Computed values

## zinc-blende AlP (space group F-43m), neutral P vacancy, 32-atom cell
LDA results
remark: doubtful: the moment doesn't fit the electron count, so bands are partly filled on this k-mesh
net spin moment of the cell: 0.883 μB
largest spin moment on one atom: 0.144 μB